First-principles data

Compound	Method	Remark	Result
Si-P-Ge-O glass (cation ratio Si:P:Ge = 68:23:9)	r²SCAN with HSE06's shift	a learned potential made the glass	calculated optical band gap Eg from the Tauc plot 6.14 eV; refractive index n at λ = 633 nm 1.499
amorphous Ge31Sb15Te54	r²SCAN with HSE06's shift	a learned potential made the glass; this method failed a lab check: Tauc gap, between like materials	calculated optical band gap Eg from the Tauc plot 0.497 eV
Ti-Al-Ge-O glass (cation ratio Ti:Al:Ge = 49:36:15)	r²SCAN with HSE06's shift	a learned potential made the glass	calculated optical band gap Eg from the Tauc plot 4.16 eV; refractive index n at λ = 633 nm 2.058
B-Al-Si-O glass (cation ratio B:Al:Si = 50:31:19)	r²SCAN with HSE06's shift	a learned potential made the glass	calculated optical band gap Eg from the Tauc plot 6.93 eV; refractive index n at λ = 633 nm 1.518
silver-germanium-arsenic-sulfur glass (5 at.% Ag, 50 at.% Ge, 12 at.% As and 33 at.% S)	r²SCAN with HSE06's shift	a learned potential made the glass; this method failed a lab check: Tauc gap, between like materials	calculated optical band gap Eg from the Tauc plot 0.619 eV
Sn-Zn-Si-In-O glass (cation ratio Sn:Zn:Si:In = 72:13:10:5)	r²SCAN with HSE06's shift	a learned potential made the glass	calculated optical band gap Eg from the Tauc plot 2.33 eV; refractive index n at λ = 633 nm 2.020
Al₁₃.₇Si₉.₉Zr₉.₁B₈.₇O₃₂.₂N₂₆.₃ glass	r²SCAN with HSE06's shift	a learned potential made the glass	calculated optical band gap Eg from the Tauc plot 3.85 eV; refractive index n at λ = 633 nm 1.996
amorphous Hf68Ba32 oxynitride with 50% N	r²SCAN with HSE06's shift	a learned potential made the glass	calculated optical band gap Eg from the Tauc plot 3.24 eV; refractive index n at λ = 633 nm 2.269
antimony-tellurium glass (19 at.% Sb and 81 at.% Te)	r²SCAN with HSE06's shift	a learned potential made the glass; this method failed a lab check: Tauc gap, between like materials	calculated optical band gap Eg from the Tauc plot 0.599 eV
Zr-Al-Hf-O glass (cation ratio Zr:Al:Hf = 43:37:20)	r²SCAN with HSE06's shift	a learned potential made the glass	calculated optical band gap Eg from the Tauc plot 5.42 eV; refractive index n at λ = 633 nm 2.010
Hf/Y-doped Al₂O₃ glass (14 cation % Hf and 8 cation % Y)	r²SCAN with HSE06's shift	a learned potential made the glass	calculated optical band gap Eg from the Tauc plot 5.95 eV; refractive index n at λ = 633 nm 1.781
germanium-antimony-tellurium-selenium glass (41 at.% Ge, 28 at.% Sb, 15 at.% Te and 16 at.% Se)	r²SCAN with HSE06's shift	a learned potential made the glass; this method failed a lab check: Tauc gap, between like materials	calculated optical band gap Eg from the Tauc plot 0.433 eV
germanium-antimony-selenium glass (10 at.% Ge, 23 at.% Sb and 67 at.% Se)	r²SCAN with HSE06's shift	a learned potential made the glass; this method failed a lab check: Tauc gap, between like materials	calculated optical band gap Eg from the Tauc plot 1.46 eV
germanium-antimony-selenium glass (16 at.% Ge, 13 at.% Sb and 71 at.% Se)	r²SCAN with HSE06's shift	a learned potential made the glass; this method failed a lab check: Tauc gap, between like materials	calculated optical band gap Eg from the Tauc plot 1.58 eV
(Si₀.₄Hf₀.₃₅Zr₀.₂₅)O₂ glass	r²SCAN with HSE06's shift	a learned potential made the glass	calculated optical band gap Eg from the Tauc plot 5.61 eV; refractive index n at λ = 633 nm 1.858
Si₃₀Sr₈O₅₀.₃N₁₁.₈ glass	r²SCAN with HSE06's shift	a learned potential made the glass	calculated optical band gap Eg from the Tauc plot 5.39 eV; refractive index n at λ = 633 nm 1.642
germanium-antimony-selenium glass (15 at.% Ge, 54 at.% Sb and 31 at.% Se)	r²SCAN with HSE06's shift	a learned potential made the glass; this method failed a lab check: Tauc gap, between like materials	calculated optical band gap Eg from the Tauc plot 0.311 eV
amorphous Al54Si21Zr14Mg11 oxide	r²SCAN with HSE06's shift	a learned potential made the glass	calculated optical band gap Eg from the Tauc plot 5.62 eV; refractive index n at λ = 633 nm 1.716
amorphous Hf61Y27La12 oxide	r²SCAN with HSE06's shift	a learned potential made the glass	calculated optical band gap Eg from the Tauc plot 5.59 eV; refractive index n at λ = 633 nm 2.037
Hf-Ta-Sc-Ti-O glass (cation ratio Hf:Ta:Sc:Ti = 65:21:7:7)	r²SCAN with HSE06's shift	a learned potential made the glass	calculated optical band gap Eg from the Tauc plot 4.54 eV; refractive index n at λ = 633 nm 2.147
Al₁₄.₈Si₁₃.₂B₁₂O₄₇.₅N₁₂.₆ glass	r²SCAN with HSE06's shift	a learned potential made the glass	calculated optical band gap Eg from the Tauc plot 5.52 eV; refractive index n at λ = 633 nm 1.624
arsenic-selenium-sulfur glass (23 at.% As, 8 at.% Se and 69 at.% S)	r²SCAN with HSE06's shift	a learned potential made the glass; this method failed a lab check: Tauc gap, between like materials	calculated optical band gap Eg from the Tauc plot 2.16 eV
Zr₂₅.₉Hf₈.₆O₅₈.₃N₇.₂ glass	r²SCAN with HSE06's shift	a learned potential made the glass	calculated optical band gap Eg from the Tauc plot 4.10 eV; refractive index n at λ = 633 nm 2.261
germanium-arsenic-tellurium-selenium glass (21 at.% Ge, 21 at.% As, 9 at.% Te and 49 at.% Se)	r²SCAN with HSE06's shift	a learned potential made the glass; this method failed a lab check: Tauc gap, between like materials	calculated optical band gap Eg from the Tauc plot 1.42 eV
amorphous Si79Mg21 oxynitride with 16% N	r²SCAN with HSE06's shift	a learned potential made the glass	calculated optical band gap Eg from the Tauc plot 5.81 eV; refractive index n at λ = 633 nm 1.600
Ta-Sr-O glass (cation ratio Ta:Sr = 61:39)	r²SCAN with HSE06's shift	a learned potential made the glass	calculated optical band gap Eg from the Tauc plot 5.05 eV; refractive index n at λ = 633 nm 1.929
Si₃₂.₄Y₃.₄Al₂.₃O₃₉N₂₂.₉ glass	r²SCAN with HSE06's shift	a learned potential made the glass	calculated optical band gap Eg from the Tauc plot 4.82 eV; refractive index n at λ = 633 nm 1.722
amorphous Zr67Al33 oxynitride with 49% N	r²SCAN with HSE06's shift	a learned potential made the glass	calculated optical band gap Eg from the Tauc plot 3.30 eV; refractive index n at λ = 633 nm 2.407
germanium-silicon-arsenic-selenium glass (18 at.% Ge, 19 at.% Si, 23 at.% As and 40 at.% Se)	r²SCAN with HSE06's shift	a learned potential made the glass; this method failed a lab check: Tauc gap, between like materials	calculated optical band gap Eg from the Tauc plot 1.32 eV
Si-doped Ta₂O₅ glass (20 cation % Si)	r²SCAN with HSE06's shift	a learned potential made the glass	calculated optical band gap Eg from the Tauc plot 4.77 eV; refractive index n at λ = 633 nm 2.003
Al-Si-Hf-Zr-O glass (cation ratio Al:Si:Hf:Zr = 46:24:19:11)	r²SCAN with HSE06's shift	a learned potential made the glass	calculated optical band gap Eg from the Tauc plot 5.78 eV; refractive index n at λ = 633 nm 1.762
Hf-La-O glass (cation ratio Hf:La = 52:48)	r²SCAN with HSE06's shift	a learned potential made the glass	calculated optical band gap Eg from the Tauc plot 5.41 eV; refractive index n at λ = 633 nm 2.048